Simulation summary

HSE gives MgAs2O6 (No. 162) an E_f of -1.66 eV/atom.
r²SCAN gives CoSi4 (No. 139) a bulk modulus B0 of 155 GPa.